Calculations on an O interstitial in C (space group Fd-3m) (charge 0, C2 symmetry, atom: the defect's O, with 2 C as neighbours) with DFT (r2SCAN) yield a bond angle C-O-C of 137 degrees.